Computed values

The reaction ZrCl2* + F* + HCl(g) → ZrCl3* + HF(g) at a top Zr atom (originally bonded to 6 F) on amorphous ZrF4 (periodic surface cell, 1.39 nm² in area) was studied in rev-vdW-DF2//r²SCAN+rVV10 (remark: not checked against measurements; a state may be metastable; one site of one small amorphous model), where its ΔE_uptake of the ligand equals 0.78 eV.
The reaction In* + F* + CH4(g) → In(CH3)* + HF(g) at a top In atom (originally bonded to 3 O and 3 F) on fluorinated (111) surface of cubic bixbyite In2O3, 3.4 F atoms/nm² (periodic surface cell, 1.78 nm² in area) was studied in HSE06-D3(BJ)//r²SCAN+rVV10 (remark: not checked against measurements; a state may be metastable), where its ΔE_uptake of the ligand equals 1.85 eV.
Within rev-vdW-DF2//r²SCAN+rVV10, the reaction Li* + F* + Hhfac(g) → Li(hfac)* + HF(g) at a top Li atom (originally bonded to 5 F) on LiF(100) (1.18 nm² cell) (remark: not checked against measurements) is found to have a ΔE_uptake of the ligand of 0.70 eV.
The reaction Al* + F* + SiI4(g) → AlI* + SiFI3(g) at the added Al atom (originally bonded to 5 F) on α-AlF3(01-12) with one extra AlF3 formula unit (periodic surface cell, 1.92 nm² in area) was studied in r²SCAN+rVV10 (remark: not checked against measurements), where its ΔE_uptake of the ligand equals -0.07 eV.
The reaction La(HCOO)* + F* + HCOOH(g) → La(HCOO)2* + HF(g) at a top La atom (originally bonded to 9 F) on LaF3(0001) (periodic surface cell, 1.33 nm² in area) was studied in RPBE//r²SCAN+rVV10 (remark: not checked against measurements), where its ΔE_uptake of the ligand equals 0.16 eV.
Within rev-vdW-DF2//r²SCAN+rVV10, the reaction Zn* + F* + HCl(g) → ZnCl* + HF(g) at a top Zn atom (originally bonded to 4 F and 1 O) on fluorinated w-ZnO(10-10) (11.9 F/nm²) (periodic surface cell, 1.34 nm² in area) (remark: not checked against measurements; the surface is metastable, as it has a lower form) is found to have a ΔE_uptake of the ligand of -0.55 eV.
The reaction Ga* + CH3COOH(g) → Ga(CH3COO)* + H* (on O) at a top Ga atom (originally bonded to 3 O) on bare β-Ga2O3(010) (1.37 nm² cell) was studied in HSE06-D3(BJ)//r²SCAN+rVV10 (remark: not checked against measurements; the surface is metastable, as it has a lower form), where its ΔE_uptake of the ligand equals -3.51 eV.
Within HSE06-D3(BJ)//r²SCAN+rVV10, the reaction Hf* + F* + SiH4(g) → HfH* + SiH3F(g) at the added Hf atom (originally bonded to 6 F) on (100) surface of HfF4 with one extra HfF4 unit (periodic surface cell, 1.52 nm² in area) (remark: not checked against measurements) is found to have a ΔE_uptake of the ligand of 0.88 eV.
The reaction Hf* + Cl* + Hacac(g) → Hf(acac)* + HCl(g) at a top Hf atom (originally bonded to 4 O and 3 Cl) on chlorinated m-HfO2(-111), Cl areal density 9.2 × 10¹⁴ cm⁻² (periodic surface cell, 1.31 nm² in area) was studied in RPBE//r²SCAN+rVV10 (remark: not checked against measurements; includes the strain of a crowded layer; may include a rearrangement of the surface), where its ΔE_uptake of the ligand equals -2.61 eV.
Within r²SCAN+rVV10, the reaction Cu(PMe3)* + PMe3(g) → Cu(PMe3)2* at a top Cu atom (originally bonded to 4 Cl) on CuCl2(001) (1.67 nm² cell) (remark: not checked against measurements; a lower magnetic state may exist; a state may be metastable; a structure isn't fully relaxed; another spin state is close in energy; includes a change of distant moments; its electronic state is in doubt) is found to have a ΔE_uptake of the ligand of -0.90 eV.
Within r²SCAN+rVV10, the reaction Sc* + CO(g) → Sc(CO)* at a top Sc atom (originally bonded to 5 F) on ScF3(100) at its fivefold site (periodic surface cell, 1.62 nm² in area) (remark: not checked against measurements) is found to have a ΔE_uptake of the ligand of -0.69 eV.
Within r²SCAN+rVV10, the reaction Zn* + TMEDA(g) → Zn(TMEDA)* (TMEDA = tetramethylethylenediamine) at a top Zn atom (originally bonded to 4 Cl) on (100) crystal face of the δ form of ZnCl2 (periodic surface cell, 1.82 nm² in area) (remark: not checked against measurements) is found to have a ΔE_uptake of the ligand of -1.10 eV.